{"formula": "reaction Ta((CH3)3CN)(NH3)* → Ta((CH3)3CN)(NH2)* + H* on N-terminated ε-TaN(10-11)", "xc": "harmonic transition-state theory on RPBE//rev-vdW-DF2", "200 °C forward rate constant, log10(k/s⁻¹)": 8.1, "300 °C forward rate constant, log10(k/s⁻¹)": 8.9, "400 °C forward rate constant, log10(k/s⁻¹)": 9.5, "log10 of the reverse reaction rate per site in s⁻¹ at unit coverages and 300 °C": -6.0}
{"formula": "reaction TiI* + H* → Ti* + HI* on Si-terminated TiSi(210) (axes b < c < a)", "xc": "harmonic transition-state theory on RPBE//rev-vdW-DF2", "remark": "probably too high; no saddle, and the path may rise further", "log10 of the forward rate constant in s⁻¹ at 200 °C, per site at unit coverages": -9.1, "log10 of the forward rate constant in s⁻¹ at 300 °C, per site at unit coverages": -4.9, "log10 of the forward rate constant in s⁻¹ at 400 °C, per site at unit coverages": -2.0, "log10 of the reverse reaction rate per site in s⁻¹ at unit coverages and 300 °C": 12.9}
{"formula": "decomposition of adsorbed Al(CH3)3 to adsorbed Al(CH3)2 and adsorbed CH3 on the Mo(321) surface", "xc": "harmonic transition-state theory on rev-vdW-DF2", "remark": "this method missed its lab check on barriers; no saddle was found on the path", "200 °C forward rate constant, log10(k/s⁻¹)": 12.8, "300 °C forward rate constant, log10(k/s⁻¹)": 12.8, "400 °C forward rate constant, log10(k/s⁻¹)": 12.9, "log10 of the reverse reaction rate per site in s⁻¹ at unit coverages and 300 °C": 5.5, "log10 of the reactive uptake coefficient per gas-surface collision at T = 300 °C": 0.0}
{"formula": "the reaction hfac* → CF2C(O)CHC(CF3)O* + F* on Al-terminated θ-CuAl2(001)", "case": "hfac: hexafluoroacetylacetonate", "xc": "harmonic transition-state theory on rev-vdW-DF2", "remark": "this method missed its lab check on barriers; the surface itself rearranges", "200 °C forward rate constant, log10(k/s⁻¹)": 9.0, "300 °C forward rate constant, log10(k/s⁻¹)": 9.8, "400 °C forward rate constant, log10(k/s⁻¹)": 10.4}
{"formula": "elementary step c-[SiSiSi]* → SiSiSi* on Ru(0001)", "xc": "harmonic transition-state theory on optB88-vdW//rev-vdW-DF2", "remark": "the same calculation in rev-vdW-DF2 missed its lab check on barriers; an adsorbate's atoms are at most weakly bonded to each other", "200 °C forward rate constant, log10(k/s⁻¹)": 9.3, "300 °C forward rate constant, log10(k/s⁻¹)": 9.9, "400 °C forward rate constant, log10(k/s⁻¹)": 10.4, "log10(k_rev/s⁻¹) at 300 °C": 11.0}
{"formula": "CH3CCHCCH2* → CH2CCHCCH2* + H* on Al/Ni-terminated NiAl(110)", "xc": "harmonic transition-state theory on optB88-vdW//rev-vdW-DF2", "remark": "the same calculation in rev-vdW-DF2 missed its lab check on barriers", "200 °C forward rate constant, log10(k/s⁻¹)": 5.7, "300 °C forward rate constant, log10(k/s⁻¹)": 6.9, "400 °C forward rate constant, log10(k/s⁻¹)": 7.8, "log10 of the reverse reaction rate per site in s⁻¹ at unit coverages and 300 °C": 8.1}
{"formula": "SiBr2I* dissociation into SiBrI* and Br* on the Si-terminated C49-TiSi2(021) surface (a < c < b)", "xc": "harmonic transition-state theory on r²SCAN+rVV10//rev-vdW-DF2", "remark": "the same calculation in rev-vdW-DF2 missed its lab check on barriers; the surface itself rearranges; a bond is so stretched that an adsorbate may be little more than its pieces; the barrier may be far too high, as the path may not begin at the reactant's lowest pose", "200 °C forward rate constant, log10(k/s⁻¹)": 6.2, "300 °C forward rate constant, log10(k/s⁻¹)": 7.4, "400 °C forward rate constant, log10(k/s⁻¹)": 8.2}
{"formula": "surface reaction AlH(hfac)(ads) → AlH(ads) + hfac(ads) on Rh(111)", "case": "hfac: hexafluoroacetylacetonate", "xc": "harmonic transition-state theory on RPBE//rev-vdW-DF2", "remark": "only an estimate, as no saddle converged", "200 °C forward rate constant, log10(k/s⁻¹)": -5.9, "300 °C forward rate constant, log10(k/s⁻¹)": -2.6, "400 °C forward rate constant, log10(k/s⁻¹)": -0.2, "log10 of the reverse reaction rate per site in s⁻¹ at unit coverages and 300 °C": 8.7}
{"formula": "reaction Ru(EtCp)2* + H* → Ru(EtCp)* + EtCpH* on Al-terminated RuAl(100)", "case": "EtCpH: 1-ethylcyclopentadiene", "xc": "harmonic transition-state theory on RPBE//rev-vdW-DF2", "remark": "only an estimate, as no saddle converged", "log10 of the forward rate constant in s⁻¹ at 200 °C, per site at unit coverages": -15.0, "log10 of the forward rate constant in s⁻¹ at 300 °C, per site at unit coverages": -10.2, "log10 of the forward rate constant in s⁻¹ at 400 °C, per site at unit coverages": -6.9, "log10 of the reverse reaction rate per site in s⁻¹ at unit coverages and 300 °C": -19.9}
{"formula": "splitting of surface-bound MoCl3 into surface-bound MoCl2 and one chlorine adatom on the (001) face of beta-Mo2N terminated by molybdenum and nitrogen", "xc": "harmonic transition-state theory on optB88-vdW//rev-vdW-DF2", "remark": "the same calculation in rev-vdW-DF2 missed its lab check on barriers", "200 °C forward rate constant, log10(k/s⁻¹)": 12.3, "300 °C forward rate constant, log10(k/s⁻¹)": 12.3, "400 °C forward rate constant, log10(k/s⁻¹)": 12.3, "log10 of the reverse reaction rate per site in s⁻¹ at unit coverages and 300 °C": 9.1}
{"formula": "elementary step cyclo[C(CHCH3)CCHCHCH]_ads → cyclo[C(CHCH3)CCCHCH]_ads + H_ads at the Si-terminated NiSi2(111) surface", "xc": "harmonic transition-state theory on rev-vdW-DF2", "remark": "this method missed its lab check on barriers", "200 °C forward rate constant, log10(k/s⁻¹)": -0.4, "300 °C forward rate constant, log10(k/s⁻¹)": 2.0, "400 °C forward rate constant, log10(k/s⁻¹)": 3.7, "log10 of the reverse reaction rate per site in s⁻¹ at unit coverages and 300 °C": 4.6}
{"formula": "surface reaction CH3CH(CH3)NC(CH3)NC(CH2)CH2_ads → CH3CH(CH2)NC(CH3)NC(CH2)CH2_ads + H_ads on single-crystal Cu(111)", "xc": "harmonic transition-state theory on r²SCAN+rVV10//rev-vdW-DF2", "remark": "the same calculation in rev-vdW-DF2 missed its lab check on barriers", "200 °C forward rate constant, log10(k/s⁻¹)": -0.8, "300 °C forward rate constant, log10(k/s⁻¹)": 1.5, "400 °C forward rate constant, log10(k/s⁻¹)": 3.2, "log10 of the reverse reaction rate per site in s⁻¹ at unit coverages and 300 °C": 6.3}